DFT results

* CaPd2PAs (I4mm): r²SCAN a 4.212 Å, unit cell dimension c 10.01 Å, crystal density 6.711 g/cm³, nearest-neighbor distance averaged over all atoms 2.533 Å, minimum distance between any two atoms 2.317 Å
* Zn5Se2Te3 (Imm2): r²SCAN a 4.203 Å, b lattice parameter 21.02 Å, unit cell dimension c 5.911 Å, crystal density 5.518 g/cm³, nearest-neighbor distance averaged over all atoms 2.528 Å, average distance from Zn to its 4 nearest neighbors 2.572 Å
* Hf2 Mo1 Pt1 Si2 (Pmc2$_1$): r²SCAN a 3.772 Å, b lattice parameter 7.746 Å, unit cell dimension c 6.713 Å
* Ag1 In2 Ni1 Pd1 (P3m1), point defect Zn$_{Pd}$ (next to 6 Ag, 2 In and 3 Ni), 1 in 6: r²SCAN a 4.415 Å, unit cell dimension c 10.84 Å, average distance from the impurity site to the 11 nearest atoms 2.781 Å, relative variation of the volume per atom -0.305 %